First-principles data

| Compound | Space group | Case | Theory | Remark | Result |
|---|---|---|---|---|---|
| MnRuIr₄ | #10 | - | r²SCAN | doubtful: it includes the strain energy of another functional's geometry | enthalpy of mixing ΔH_mix from the P2/m end members MnIr₅ and MnRu₅ -16.73 meV per atom |
| NiF5 | C2/c | - | HSE06+D3(BJ) | - | net spin moment 0.17 μB/atom |
| Zr₆CuAs₂ | #189 | - | r²SCAN | - | ΔHf -0.75 eV per atom |
| BaLa₂Se₃ | #164 | neutral Se vacancy defect (next to 3 Ba and 3 La), supercell size: 24 atoms, reference: pure elements | GGA-PBEsol | - | E_f 4.62 eV |
| CaHfV₂O₈ | #119 | - | HSE | - | ΔHf -2.97 eV per atom |
| ZrInSeS | #160 | (112̄0)-oriented surface, 7.2 Å thick film | SCAN+rVV10 | doubtful: it includes the strain energy of another functional's geometry | E_surf 0.69 J/m2 |
| Sr2CrNbO6 | Fm-3m | - | rSCAN | not the ground state | maximum spin magnetic moment on a single atom 2.742 μB |
| CaInClBr₂ | #63 | (1 0 0)-oriented surface, 8.5 Å thick film | r²SCAN | - | E_surf 0.30 J/m2 |
| Ca₂Pd₃ | #127 | - | GGA-PBEsol | - | lowest zone-center optical phonon frequency (negative if imaginary) 41.69 cm⁻¹ |
| Rh₄PdAl₅ | #123 | - | SG4 | doubtful: it includes the strain energy of another functional's geometry | ΔHf -1.03 eV per atom |
| GdCoC | #131 | Y-for-Gd substitution, 25% Y doping | optB86b-vdW+U | - | DOS within ~0.4 eV of EF 0.717 states/eV per atom; spin polarization P close to the Fermi level 17.48 %; net spin magnetic moment per cell 20.43 μB; maximum spin magnetic moment on a single atom 6.890 μB |
| SrPtGa₃ | #107 | Au-for-Pt substitution, 1 in every 5 substituted | rev-vdW-DF2 | doubtful: it includes the strain energy of another functional's geometry | energy of substitution 0.60 eV |
| CoCrP₂ | #11 | - | HSE | - | ΔHf -0.25 eV per atom |
| HfMoAs | #189 | (101̄0)-oriented surface, 18.3 Å thick film | r²SCAN | - | DOS within ~0.2 eV of EF 0.487 states/eV per atom |
| ScBi₂SbSe₆ | #8 | freestanding sheet, number of layers: 1 | rVV10 | - | CBM effective mass 0.22 m0 |
| NbIr | #51 | Zr-for-Nb substitution (site 1 of 2), 1 in every 12 substituted | GGA-PBEsol | - | energy of substitution -0.21 eV |